Simulation summary

r²SCAN run on RhIn7Ca4O16 (Pm) finished: mass per unit volume = 6.35 g/cm3, E_hull (compound itself excluded from the hull) = 6 meV per atom, cohesive energy per atom = 4.90 eV atom⁻¹